Calculations on LiCaFeAs2 [Cccm] (double counting: fixed, bands: r2scan, kelvin: 600, wavelength: 5000) with r2SCAN+DMFT at 600 K with no U on the anions and a fixed double counting, paramagnetic, from the conductivity under 0.5 eV yield a DMFT plasma frequency from the optical conductivity below 0.5 eV of 2.59 eV.
With r2SCAN+DMFT at 600 K with no U on the anions, paramagnetic, from the conductivity under 0.5 eV, we obtain for Sr3RuO5 [P4/mbm] (double counting: following, bands: r2scan, kelvin: 600, wavelength: 633) a DMFT plasma frequency from the optical conductivity below 0.5 eV of 2.37 eV.